DFT results

Crystal; Space group; System; Functional; Result
Ba₃Sc₂Cu₂O₅S₂; I4/mmm; -; HSE; lowest optical phonon at the zone centre (negative if imaginary) 60.11 cm⁻¹
LaAuZnGa2; I-4m2; on the lattice of LaCuZnGa2; GGA-PBEsol; "resistivity from phonons at 300 K (in the basal plane) 16.12 μΩ cm; resistivity from phonons at 300 K (along c) 12.70 μΩ cm; electron-phonon coupling constant λ 0.384; electrons' mean free path at 300 K 9.421 nm"